{"compound": "Ti₅NbC₆", "space_group": "C2/m", "method": "r2SCAN meta-GGA", "density [g/cm³]": 5.42, "energy above competing phases [meV/atom]": -3, "cohesive energy [eV/atom]": 7.24, "states at Fermi level [per eV per atom]": 0.19}
{"compound": "MnNi₂", "space_group": "Cmmm", "method": "r2SCAN meta-GGA", "density [g/cm³]": 8.30, "energy above competing phases [meV/atom]": 39, "cohesive energy [eV/atom]": 4.37, "states at Fermi level [per eV per atom]": 0.54}
{"compound": "Zr2NiAl3", "space_group": "R-3m", "method": "r2SCAN meta-GGA", "density [g/cm³]": 5.37, "energy above competing phases [meV/atom]": 8, "cohesive energy [eV/atom]": 5.10, "states at Fermi level [per eV per atom]": 0.27}
{"compound": "LuMnSn₂", "space_group": "C2/m", "method": "r2SCAN meta-GGA", "density [g/cm³]": 8.04, "energy above competing phases [meV/atom]": 188, "cohesive energy [eV/atom]": 3.74, "states at Fermi level [per eV per atom]": 0.35}
{"compound": "zinc-blende ZnS", "space_group": "F4̄3m", "method": "r2SCAN+rVV10", "density [g/cm³]": 4.18, "energy above competing phases [meV/atom]": -571, "cohesive energy [eV/atom]": 3.34, "experiment": "density = 4.088 g/cm³ (sphalerite, at STP), cohesive energy = 609 kJ/mol (zinc blende)"}
{"compound": "ZrFe4As2", "space_group": "P42/mnm", "method": "r2SCAN meta-GGA", "density [g/cm³]": 7.81, "energy above competing phases [meV/atom]": 71, "cohesive energy [eV/atom]": 4.65, "states at Fermi level [per eV per atom]": 0.57}
{"compound": "NbVP", "space_group": "Pnma", "method": "r2SCAN meta-GGA", "density [g/cm³]": 6.94, "energy above competing phases [meV/atom]": -87, "cohesive energy [eV/atom]": 5.82, "states at Fermi level [per eV per atom]": 0.60}
{"compound": "α-SnO", "space_group": "P4/nmm", "method": "r2SCAN+rVV10", "density [g/cm³]": 6.52, "energy above competing phases [meV/atom]": 39, "cohesive energy [eV/atom]": 4.58, "experiment": "density = 6.45 g/cm³ (tetragonal, 298 K), cohesive energy = 833 kJ/mol (heats of formation)"}
{"compound": "Hg₂InBi₅", "space_group": "Cm", "method": "r2SCAN+rVV10", "density [g/cm³]": 10.77, "energy above competing phases [meV/atom]": 106, "cohesive energy [eV/atom]": 2.01, "states at Fermi level [per eV per atom]": 0.37}
{"compound": "Mn₂Pd₉Bi", "space_group": "P4/mmm", "method": "r2SCAN meta-GGA", "density [g/cm³]": 11.30, "energy above competing phases [meV/atom]": 6, "cohesive energy [eV/atom]": 4.12, "states at Fermi level [per eV per atom]": 0.63}
{"compound": "Zr₃GeO₈", "space_group": "I4̄2m", "method": "r2SCAN meta-GGA", "density [g/cm³]": 5.97, "energy above competing phases [meV/atom]": 2, "cohesive energy [eV/atom]": 6.91}
{"compound": "Ni2SbTe", "space_group": "P-6m2", "method": "DFT (PBEsol)", "density [g/cm³]": 8.81, "energy above competing phases [meV/atom]": 13, "states at Fermi level [per eV per atom]": 0.61}
{"compound": "alpha-NaFeO2", "space_group": "R-3m", "method": "r2SCAN+U", "density [g/cm³]": 4.33, "energy above competing phases [meV/atom]": -52, "experiment": "NaFeO2 (phase not stated): density = 4.05 g/cm³"}
{"compound": "ZrSe2S", "space_group": "P21/m", "method": "r2SCAN+rVV10", "density [g/cm³]": 5.13, "energy above competing phases [meV/atom]": -14, "cohesive energy [eV/atom]": 4.95}
{"compound": "scheelite-type BaMoO₄", "method": "r2SCAN+U", "density [g/cm³]": 4.91, "energy above competing phases [meV/atom]": -113, "experiment": "density = 4.975 g/cm³ (298 K)"}
{"compound": "P2TeS2", "space_group": "C2/m", "method": "r2SCAN+rVV10", "density [g/cm³]": 3.64, "energy above competing phases [meV/atom]": 164, "cohesive energy [eV/atom]": 3.13}
{"compound": "GaAlSb₂", "space_group": "R3m", "method": "r2SCAN+rVV10", "density [g/cm³]": 4.90, "energy above competing phases [meV/atom]": 3, "cohesive energy [eV/atom]": 3.31}
{"compound": "K₂PdAs₂", "space_group": "Cmcm", "method": "r2SCAN meta-GGA", "density [g/cm³]": 3.94, "energy above competing phases [meV/atom]": -75, "cohesive energy [eV/atom]": 2.94}
{"compound": "ilmenite AgSbO3", "space_group": "R-3", "method": "r2SCAN meta-GGA", "density [g/cm³]": 6.67, "energy above competing phases [meV/atom]": 19, "cohesive energy [eV/atom]": 3.92}
{"compound": "Ag₂HgSiSeS₃", "space_group": "Cm", "method": "r2SCAN meta-GGA", "density [g/cm³]": 5.56, "energy above competing phases [meV/atom]": 29, "cohesive energy [eV/atom]": 3.17}
{"compound": "rutile WO2", "space_group": "P42/mnm", "method": "r2SCAN meta-GGA", "density [g/cm³]": 10.87, "energy above competing phases [meV/atom]": 88, "states at Fermi level [per eV per atom]": 0.26, "experiment": "WO2 (P21/c): density = 11 g/cm³"}
{"compound": "Ti₅Ge₂Sb₂", "space_group": "Cmce", "method": "r2SCAN meta-GGA", "density [g/cm³]": 6.43, "energy above competing phases [meV/atom]": -3, "cohesive energy [eV/atom]": 4.70, "states at Fermi level [per eV per atom]": 0.56}
{"compound": "Sr3AsN", "space_group": "Pm-3m", "method": "r2SCAN meta-GGA", "density [g/cm³]": 4.44, "energy above competing phases [meV/atom]": 28, "cohesive energy [eV/atom]": 3.68}
{"compound": "V₃C", "space_group": "C222₁", "method": "r2SCAN meta-GGA", "density [g/cm³]": 5.88, "cohesive energy [eV/atom]": 5.76, "states at Fermi level [per eV per atom]": 0.437}
{"compound": "LiAl₅S₈", "space_group": "F4̄3m", "method": "r2SCAN meta-GGA", "density [g/cm³]": 2.64, "energy above competing phases [meV/atom]": 5, "cohesive energy [eV/atom]": 4.39, "experiment": "Li0.5Al2.5S4 (alloy, spinel, Fd-3m): density = 2.65 g/cm³ (X-ray density)"}
{"compound": "MnPd₃O₈", "space_group": "P2/m", "method": "r2SCAN meta-GGA", "density [g/cm³]": 6.85, "energy above competing phases [meV/atom]": 19, "cohesive energy [eV/atom]": 3.99}
{"compound": "Ca2CoRu3B4", "space_group": "P-4m2", "method": "r2SCAN meta-GGA", "density [g/cm³]": 5.44, "energy above competing phases [meV/atom]": 27, "cohesive energy [eV/atom]": 5.62, "states at Fermi level [per eV per atom]": 0.34}
{"compound": "Ag2InAlTe4", "space_group": "I-4", "method": "r2SCAN+rVV10", "density [g/cm³]": 5.65, "energy above competing phases [meV/atom]": 0, "cohesive energy [eV/atom]": 3.19}
{"compound": "CeCo₂Zn", "space_group": "P6₃/mmc", "method": "r2SCAN meta-GGA", "density [g/cm³]": 8.50, "energy above competing phases [meV/atom]": 102, "cohesive energy [eV/atom]": 3.85, "states at Fermi level [per eV per atom]": 1.07}
{"compound": "Sr2CoWO6", "space_group": "P21/c", "method": "r2SCAN+U", "density [g/cm³]": 6.83, "energy above competing phases [meV/atom]": -39}
{"compound": "Na₄Ba₃P₄", "space_group": "Immm", "method": "r2SCAN+rVV10", "density [g/cm³]": 3.69, "energy above competing phases [meV/atom]": -4, "cohesive energy [eV/atom]": 3.22}
{"compound": "Sr₃(AsO₄)₂", "space_group": "R3̄m", "method": "r2SCAN meta-GGA", "density [g/cm³]": 4.96, "energy above competing phases [meV/atom]": -162, "cohesive energy [eV/atom]": 5.12}